Simulation summary

| Compound | Case | Method | Remark | Result |
|---|---|---|---|---|
| amorphous In-Ga oxide (In:Ga = 3:1) | O atom (bonded to 2 In and 1 Ga; 3.63 Å from the defect) at interstitial H (charge -1; as a hydroxyl; nearest metals In at 2.6 Å, In at 2.8 Å, In at 2.8 Å, In at 2.9 Å and Ga at 3.0 Å) | HSE06 on r2SCAN geometries | such values missed their lab check; a learned potential made the glass; the structure isn't a minimum in HSE06; it may ionize in a larger cell; metals trap two of the electrons, and in HSE06 such forms are almost never as stable as charge +1; includes a lasting rearrangement of the glass | C_Q(¹⁷O) 5.04 MHz |
| Ti-site-substituted SrTiO3 in the perovskite structure (1 Zr per 4 f.u.) | (111) film at -2% biaxial strain, space group P1, pseudocubic axes a ≤ b ≤ c | DFT-LDA | the same calculation in r2SCAN+rVV10 missed its lab check; for one orientation of the dopants; the cell is polar, so this may be a frozen ferroelectric's response; r2SCAN+rVV10 missed a lab check of how strain shifts anatase's soft mode; omits the quantum motion that keeps real SrTiO3 non-polar | frequency of the soft mode polarized along a 67 cm^-1; polar soft-mode frequency ω_SM along b 67 cm^-1; soft-mode frequency along the c axis 141 cm^-1; relative contribution of the soft mode to the lattice dielectric constant along a 0.38; ratio of the soft-mode dielectric strength to the ionic permittivity along b 0.10; relative contribution of the soft mode to the lattice dielectric constant along c 0.32 |
| reaction MoCp(CO)2(NO)* → MoCp(CO)(NO)* + CO* on Mo(111) | - | rev-vdW-DF2 | this method missed its lab check; it probably has a faster way to split | activation barrier relative to the adsorbed reactant 0.13 eV; apparent activation energy relative to the gas-phase reactant -5.36 eV |
| a-SiO2 slab with 4.1 surface OH per nm² | MoO2Cl2 adsorbed on a full inhibitor layer of (3-aminopropyl)triethoxysilane (bound by APTES + H* → SiC7H18NO2* + C2H6O; 1.4 per nm²), less one molecule per cell,, 1.45 nm² cell, gas at 10 Pa | transition-state theory on rev-vdW-DF2//r2SCAN+rVV10 | not checked against measurements; one patch of a glass that a learned potential made; the slab has a lower form; with estimated vibrations | log10(equilibrium coverage) of the molecularly adsorbed species at 400 °C, as a fraction of sites and with reactions neglected -7.3 |
| Ti atom dissolved interstitially in amorphous TiSi | relaxed from the largest voids, mean over sites | r2SCAN meta-GGA | a learned potential made the glass | Bader effective charge of Ti at the easiest hop's saddle, positive for electron loss 0.91 e; V_B(Ti) at the TS of the lowest-E_a hop 11.8 Å^3; local magnetic moment of Ti at the transition state of the lowest-barrier jump 0.2 Bohr magnetons; closest-atom distance from Ti at the transition state of the lowest-barrier diffusion hop 2.41 Å |
| gas-phase ion-pair formation e⁻ + SiH3(nPr) → SiH3⁻ + nPr⁺ (rearranged) + e⁻ | - | ωB97M-V//ωB97X-D3(BJ) | not checked against measurements | reaction threshold energy from thermochemistry at 0 K 9.28 eV |
| bare (0001) face of ruthenium | reaction Ru(C6H6)(chd) → C12H13Ru* + H* (by C-H scission; Ru(C6H6)(chd) = (benzene)(1,3-cyclohexadiene)ruthenium) at a full inhibitor layer of aniline (bound by aniline → C6H6N* + ½ H2; 1.9 per nm²), less one molecule per cell,, 1.57 nm² cell, gas at 10 Pa | transition-state theory on optB88-vdW//r2SCAN+rVV10 | not checked against measurements; an unconfirmed saddle; with estimated vibrations | Arrhenius parameter E_a for the rate constant from the adsorbed state at 250 °C 0.40 eV; log10(k/s⁻¹) from the adsorbed state at 250 °C 9.2; log10 k_r (reverse reaction, k_r in s⁻¹) at 250 °C 10.1; log10 of the reaction probability per impingement at T = 250 °C 0.0 |
| gas-phase dissociation Sn(CH2SiMe3)Cl3⁺ → SnCl3⁺ + CH2SiMe3 | - | ωB97M-V//ωB97X-D3(BJ) | not checked against measurements; the ion is at best metastable | energy change on dissociation at 0 K 2.14 eV |
| Sc-substituted wurtzite AlN (16.7% cation-site substitution) | (0001) film at -1% biaxial strain, one quasi-random Al40Sc8N48 cell | r2SCAN+rVV10 | - | average effective coordination number of Al 4.0; average length of bonds to Al 1.890 Å; average effective coordination number of Sc 4.0; average length of bonds to Sc 2.054 Å; average effective coordination number of N 3.9; average length of bonds to N 1.907 Å |
| a-InGaZnO (In:Ga:Zn = 2:1:1) | Zn atom (bonded to 4 O at 1.89 to 2.07 Å) (the lower in coupling of 2 such), defect-free, quenched sample 7 | HSE06 on r2SCAN geometries | such values missed their lab check; a learned potential made the glass | C_Q(⁶⁷Zn) 23.7 MHz |
| gas-phase dissociation AlMe(OtBu)⁻ → Al(OtBu) + CH3⁻ | - | ωB97M-V//ωB97X-D3(BJ) | not checked against measurements | energy change on dissociation at 0 K 2.31 eV |
| H/Si(001)-(2×1) (fully covered apart from the reacting sites) | gain peak (mostly the symmetric Si-H stretch of SiH3 bonded to Ge) in the infrared difference spectrum (after less before, reacting groups only, field normal to the surface, 20 cm-1 line width) of the step Si2H6(g) → SiH3* + SiH3* (at neighbouring atoms of two dimers in one row (bare Si and bare Ge)), 2.4 nm² cell | r2SCAN+rVV10 | not checked against measurements; this method's intensities are noisy on Si and Ge, and weak ones by twofold or more; the product may have lower forms | per-cell gain in infrared absorption intensity, given as that of one equally tall line 42 km/mol |
| isolated neutral Ni–Lu atom pair | lowest electronic state found, classical scattering by the repulsive part of the potential, by centre-of-mass energy | scalar-relativistic LDA | not checked against measurements | MTCS at 100 eV 3.87 Å²; MTCS at 300 eV 2.57 Å²; MTCS at 1000 eV 1.53 Å²; MTCS at 3000 eV 0.857 Å² |
| sublimation 1/2 Al2(tBu)2(NEtMe)2Cl2(s) → AlC7ClH17N(g) | molecular crystal, space group P-421c, 4 formula units per primitive cell | r2SCAN+rVV10//rev-vdW-DF2 | the same calculation in rev-vdW-DF2 missed its lab check on differences between like compounds | magnitude of the static lattice energy (vibrations neglected) 193.4 kJ/mol; sublimation enthalpy at 298 K from the static energy with a −2RT correction 188.4 kJ/mol |
| the gas-phase dissociation Ru(C2Me2)(CO)4 → Ru(CO)4 + MeC≡CMe | C2Me2: 2-butyne | ωB97M-V//ωB97X-D3(BJ) | not checked against measurements | bond dissociation energy D_0 1.09 eV |
| subsurface interstitial O under the Si-terminated Mo3Si(110) surface | the most weakly bound atom of an adsorbed layer of 4.4 O atoms/nm² (3 per cell), with the others left on the surface, most stable site up to 2.15 Å deep | BEEF-vdW on rescaled rev-vdW-DF2 geometries | the same calculation in rev-vdW-DF2 missed its lab check on pure metals; a host atom moved far off its site | relative energy vs. surface O 1.74 eV |